According to PBEsol, a sheet of Hf3ZrSe7Te (+4.8% biaxial strain in its plane) has a VBM depth below vacuum of 5.44 eV.
According to LDA, a two-dimensional (2D) nanosheet of Al2InGaTeSe3 (remark: doubtful) has a VBM depth below vacuum of 5.95 eV.
At the PBE level, a two-dimensional (2D) nanosheet of Hf3ZrSe8 (+6% uniaxial strain along the shortest lattice vector) shows a VBM depth below vacuum of 5.61 eV.
According to HSE06, a two-dimensional (2D) nanosheet of CdI2 (ε_biax = +0.8% in plane) has a VBM depth below vacuum of 7.02 eV.
According to r2SCAN+rVV10, a two-dimensional (2D) nanosheet of Hf2ZrS2Se4 (+2.25% in-plane uniaxial strain perpendicular to the shortest lattice vector, other dimensions fixed) (remark: doubtful) has a VBM depth below vacuum of 6.16 eV.
At the HSE06 level, a two-dimensional (2D) nanosheet of BSb shows a VBM depth below vacuum of 4.72 eV.
According to HSE06, a two-dimensional (2D) nanosheet of AlI3 has a VBM depth below vacuum of 6.85 eV.
According to HSEsol, a sheet of Zr3S5Te (remark: doubtful: the step to a band edge, which was taken from another method's bands, may not hold here) has a VBM depth below vacuum of 5.52 eV.
At the rSCAN level, a two-dimensional (2D) nanosheet of AlBP2 shows a VBM depth below vacuum of 5.49 eV.
According to HSE06, a two-dimensional (2D) nanosheet of MoSe2 (+2% in-plane uniaxial strain perpendicular to the shortest lattice vector, other dimensions fixed) has a VBM depth below vacuum of 5.75 eV.
At the HSE06 level, a two-dimensional (2D) nanosheet of Hf4S5Se3 shows a VBM depth below vacuum of 6.41 eV.
At the PBEsol+D3 level, a sheet of CdBr2 shows a VBM depth below vacuum of 7.09 eV.
At the r2SCAN level, a two-dimensional (2D) nanosheet of TaReSe4 shows a VBM depth below vacuum of 5.42 eV.
At the PBEsol level, a two-dimensional (2D) nanosheet of HfZrS4 (ε_biax = +6% in plane) shows a VBM depth below vacuum of 6.64 eV.
At the r2SCAN level, a two-dimensional (2D) nanosheet of ZnSnS2 (remark: doubtful) shows a VBM depth below vacuum of 6.20 eV.
According to PW91, a sheet of GaSe has a VBM depth below vacuum of 5.87 eV.